1. hexagonal La2O3 (P-3m1), F on O's site next to N on O's site, charge -1, spin 1/2, on the O site with 6 La at a mean 2.73 Å and the O site with 4 La at a mean 2.39 Å, about Cs symmetry, nucleus: La with 1 N at 2.30 Å and 6 O at 2.38 to 2.83 Å, 6.69 Å from the atom with the most spin: hybrid DFT (HSE06) (remark: hardly checked against measurements for such a metal; this charge is never the stable one; the defect's images may have set the spin's place; the orbital term is left out, and may be large; the isotropic part lacks core polarization) ¹³⁹La A-tensor principal component (smallest in magnitude) 29.8 MHz, middle eigenvalue of the ¹³⁹La hyperfine interaction tensor (ordered by absolute value) 31.6 MHz, largest-magnitude principal value of the HFC tensor A(¹³⁹La) 31.8 MHz